Computed values

Nb3Ta4ZrN8 [P3m1, no. 156] was studied in OFR2 (remark: doubtful), where its D(E) averaged from about 0.4 eV below to about 0.4 eV above E_F equals 0.244 states/eV per atom.

Within N12, a platinum substitutional on palladium (PtPd) in Zn5Au2Pd [C2/m, no. 12] (substituted fraction x = 1/4) is found to have a D(E) averaged from about 0.4 eV below to about 0.4 eV above E_F of 0.233 states/eV per atom.

An iodine substitutional on tellurium (ITe) in WC-type zirconium monotelluride (substituted fraction x = 1/18) was studied in r2SCAN, where its D(E) averaged from about 0.4 eV below to about 0.4 eV above E_F equals 0.332 states/eV per atom.

An arsenic substitutional on antimony (AsSb) in Ga2YSb [P4/mmm, no. 123] (substituted fraction x = 1/8) was studied in PBEsol, where its D(E) averaged from about 0.4 eV below to about 0.4 eV above E_F equals 0.370 states/eV per atom.

Within r2SCAN, a neutral hydrogen interstitial defect (H_i) in InTi3N2 [P6_3/mmc, no. 194] (48 atoms/cell) is found to have a D(E) averaged from about 0.4 eV below to about 0.4 eV above E_F of 0.487 states/eV per atom.

A neutral selenium vacancy (VSe) (site 1 of 2) in NiPd3Se6 [R3, no. 146] (30 atoms/cell) was studied in PBEsol, where its D(E) averaged from about 0.4 eV below to about 0.4 eV above E_F equals 0.552 states/eV per atom.

Within SCAN+rVV10, a lead substitutional on aluminum (PbAl) in Al4AuPt [P4/mmm, no. 123] (substituted fraction x = 1/16) is found to have a D(E) averaged from about 0.4 eV below to about 0.4 eV above E_F of 0.345 states/eV per atom.

A neutral copper vacancy (VCu) (site 2 of 3) in Sn3AlCu4La2 [P-4m2, no. 115] (30 atoms/cell) was studied in HSE06, where its D(E) averaged from about 0.4 eV below to about 0.4 eV above E_F equals 0.349 states/eV per atom.

Cu2Pd3 [I4/mmm, no. 139] was studied in vdW-DF3-opt2, where its D(E) averaged from about 0.4 eV below to about 0.4 eV above E_F equals 1.144 states/eV per atom.

Within OFR2, Hg2PoTe [P4/mmm, no. 123] is found to have a D(E) averaged from about 0.4 eV below to about 0.4 eV above E_F of 0.534 states/eV per atom and an enthalpy of mixing ΔH_mix from the Fm-3m end members HgPo and HgTe of 5.326 meV per atom.

Within HSE06, Sb substituting for Ni in V3Ni [Pm-3n] (12.5% Sb) is found to have a D(E) averaged from about 0.4 eV below to about 0.4 eV above E_F of 0.699 states/eV per atom.

Within r2SCAN, a copper substitutional on palladium (CuPd) in PdPbCs2Cl6 [Fm-3m, no. 225] (substituted fraction x = 1/4) (remark: doubtful) is found to have a D(E) averaged from about 0.4 eV below to about 0.4 eV above E_F of 0.166 states/eV per atom, a spin polarization around the Fermi energy of -25.36 % and a maximum atom-resolved spin moment of 1.152 μ_B.

Al substituting for In (4-fold site) in In3S4 [I41/amd] (1 in 12) was studied in r²SCAN+rVV10, where its D(E) averaged from about 0.4 eV below to about 0.4 eV above E_F equals 0.225 states/eV per atom.

Within PBEsol, a lead substitutional on platinum (PbPt) (site 1 of 2) in AlPt3 [I4/mcm, no. 140] (substituted fraction x = 1/24) is found to have a D(E) averaged from about 0.4 eV below to about 0.4 eV above E_F of 0.432 states/eV per atom.

Within PBEsol, a neutral Si vacancy (site 1 of 7) in GeSi15 [R3] (32-atom cell) is found to have a D(E) averaged from about 0.4 eV below to about 0.4 eV above E_F of 0.192 states/eV per atom.

A neutral sulfur-on-tellurium antisite (STe) (site 2 of 3) in Sn4S5Te3 [Pm, no. 6] (24 atoms/cell) was studied in r2SCAN, where its D(E) averaged from about 0.4 eV below to about 0.4 eV above E_F equals 0.117 states/eV per atom.

Within HSE06, a neutral tungsten-on-molybdenum antisite (WMo) in CrMoWC3 [P3m1, no. 156] (24 atoms/cell) (remark: doubtful: the average over energy may be far from the value at the Fermi level itself, and can even change the other way) is found to have a D(E) averaged from about 0.4 eV below to about 0.4 eV above E_F of 0.157 states/eV per atom.

Zr substituting for Ti in Ti2RuAu [P4/mmm] (1 in 16) was studied in r2SCAN, where its D(E) averaged from about 0.4 eV below to about 0.4 eV above E_F equals 0.863 states/eV per atom.

A platinum substitutional on nickel (PtNi) in Al2AgNi [P4/mmm, no. 123] (substituted fraction x = 1/8) was studied in r²SCAN+rVV10, where its D(E) averaged from about 0.4 eV below to about 0.4 eV above E_F equals 0.259 states/eV per atom.

Zn2AuY3 [P4/mmm, no. 123] was studied in OFR2, where its D(E) averaged from about 0.4 eV below to about 0.4 eV above E_F equals 0.710 states/eV per atom.

Within LDA, Zn substituting for B (next to 1 C) in B6C [R-3m] (1 in 48) is found to have a D(E) averaged from about 0.4 eV below to about 0.4 eV above E_F of 0.134 states/eV per atom.

Zn substituting for Pt in A15 Mo3Pt [Pm-3n] (1 in 8) was studied in PBEsol, where its D(E) averaged from about 0.4 eV below to about 0.4 eV above E_F equals 0.925 states/eV per atom.

Pd3Ir [I4/mmm, no. 139] was studied in SG4, where its D(E) averaged from about 0.4 eV below to about 0.4 eV above E_F equals 1.481 states/eV per atom.

A neutral germanium-on-calcium antisite (GeCa) in Ru4Ca3Ge4 [I-43m, no. 217] (44 atoms/cell) was studied in HSE06, where its D(E) averaged from about 0.4 eV below to about 0.4 eV above E_F equals 0.380 states/eV per atom.